Calculated properties

Task: estimate the r2SCAN + SOC result for Si3CCl8 (P-1).
Answer: spin splitting of the valence band 0.00 meV, k-linear spin-splitting coefficient of the valence band 0.00 eV Å, magnitude of the conduction-band spin splitting 0.00 meV and spin-splitting coefficient α for conduction electrons 0.00 eV Å

Task: estimate the DFT-r2SCAN result for Zr3Ni3PdAs4 (Pm).
Answer: first-neighbor distance r(Ni–As) 2.33 angstrom, first-neighbor distance r(Pd–As) 2.54 angstrom and first-neighbor distance r(Zr–As) 2.66 angstrom